Calculated properties

## tetragonal AgCuHgSiSe4 (space group I-4), In substitutional on Hg, 1 in 4
DFT-LDA results
remark: doubtful: it includes the strain energy of another functional's geometry
substitutional energy: -0.07 eV

## ZnAl3 (space group P4/mmm), (110) surface, 10.0 Å film
rMS-RPBEl results
workfunction: 4.30 eV

## tetragonal Ag5PO4Se (space group P4/nmm), Sb substitutional on P, 1 in 4
hybrid DFT (HSE06) results
calculated largest Eg near the Fermi energy: 1.155 eV
calculated highest occupied to lowest unoccupied eigenvalue gap: 1.155 eV

## MgCuSiO4 (space group Imma)
DFT (r2SCAN) results
crystal density: 4.443 g/cm3
mean nearest-neighbor separation: 1.836 Å
cell length a: 5.513 Å
lattice parameter b: 5.833 Å
unit cell dimension c: 8.365 Å
Si–neighbour distance averaged over the 6 closest atoms: 1.813 Å

## tetragonal CaPd4Ge2 (calcium palladium germanide) (space group P42/mnm), (001) slab, 9.6 Å film
DFT (PBEsol) results
surface formation energy: 1.51 J m⁻²

## cubic Y2Sc6O (yttrium scandium oxide) (space group Fm-3m), N substitutional on O, 1 in 4
hybrid DFT (HSE06) results
remark: doubtful: it includes the strain energy of another functional's geometry
substitutional energy: 2.22 eV

## tetragonal Fe5Co4 intermetallic (space group I4/mmm), (110) slab, 17.8 Å film
DFT (r2SCAN) results
workfunction: 4.92 eV

## BaHfAs2 (space group R-3m), (11-20) surface, 4.0 Å film
mBEEF results
calculated energy band gap: 1.32 eV